Computed values

## Cl_Si substitutional defect at the (101) twin boundary in C54-type TiSi2, one solute per 0.80 nm² of boundary, lattice parameters ordered a < b < c
RPBE results
remark: not checked against measurements
segregation energy from a substitutional site in bulk TiSi2 (negative if bound) (most stable site): 0.01 eV

## As substituting for Si at the coincidence interface of C54 TiSi2(001) with Ti-terminated TiN(111), solute coverage of one atom per 1.38 nm², surface unit cells matched 7:19, relative rotation 4.2°, -3.1% and -3.6% strain on TiN, a < b < c setting
RPBE results
remark: not checked against measurements; an idealized interface, with no sites tried inside the TiN; the host has moments that may be an artifact; the interface was relaxed in a higher electronic state
segregation energy from a substitutional site in bulk TiSi2 (negative if bound) (most stable site): -0.38 eV

## S substituting for Ti at the coincidence interface of C54 TiSi2(001) with Ta-terminated WC-type TaN(0001), substituting on the most open Ti site, one solute atom per 1.38 nm², matched at 7:19 surface cells, rotated by 4.2°, TaN strained by -1.2% and -1.8%, with a the shortest axis and c the longest
DFT-r2SCAN results
remark: not checked against measurements; an idealized interface, with no sites tried inside the TaN; the host has moments that may be an artifact
segregation energy from a substitutional site in bulk TiSi2 (negative if bound): -2.90 eV

## Ti incorporated on the Si sublattice where C54-type TiSi2(001) coherently joins O-terminated low-quartz SiO2(0001), substituting on the most open Si site, one antisite atom per 0.59 nm², matched at 1:1 surface cells, rotated by 0.1°, SiO2 strained by -2.9% and -3.4%, with a the shortest axis and c the longest
DFT-r2SCAN results
remark: not checked against measurements; an idealized interface, with no sites tried inside the SiO2; the antisite atom relaxes over 1 Å off that site
segregation energy from a substitutional site in bulk TiSi2 (negative if bound): -1.05 eV

## S substituting for Si at the coincidence interface of C54 TiSi2(001) with Ru(0001), substituting on the most compressed Si site, one solute atom per 0.79 nm², matched at 1:3 surface cells, rotated by 29.9°, Ru strained by 2% and 1.4%, with a the shortest axis and c the longest
DFT-r2SCAN results
remark: not checked against measurements; an idealized interface, with no sites tried inside the Ru
segregation energy from a substitutional site in bulk TiSi2 (negative if bound): 0.76 eV

## Cl substituting for Ti at the coincidence interface of C54 TiSi2(001) with bcc Ta(110), substituting for Ti 0.9 Å from the interface plane, one solute atom per 1.18 nm², matched at 6:15 surface cells, rotated by 10.7°, Ta strained by 1.6% and 0.2%, with a the shortest axis and c the longest
DFT-r2SCAN results
remark: not checked against measurements; an idealized interface, with no sites tried inside the Ta
segregation energy from a substitutional site in bulk TiSi2 (negative if bound): -2.83 eV

## Cl substituting for Si at the metastable form of the coincidence interface of C54 TiSi2(001) with N-terminated wurtzite AlN(000-1), one solute atom per 0.79 nm², matched at 4:9 surface cells, rotated by 0.1°, AlN strained by 2.5% and 1.9%, with a the shortest axis and c the longest
DFT-r2SCAN results
remark: not checked against measurements; an idealized interface, with no sites tried inside the AlN; the clean interface may be only metastable; the solute relaxes over 1 Å off that site
segregation energy from a substitutional site in bulk TiSi2 (negative if bound) (most stable site): -2.00 eV

## Cl substituting for Si at the coincidence interface of C54 TiSi2(001) with two sheets of graphene, substituting on the most compressed Si site, one solute atom per 0.59 nm², matched at 1:4 surface cells, rotated by 0.1°, graphene strained by -2.8% and -3.4%, with a the shortest axis and c the longest
r2SCAN+rVV10 results
remark: not checked against measurements; an idealized interface, with no sites tried inside the graphene
segregation energy from a substitutional site in bulk TiSi2 (negative if bound): 0.56 eV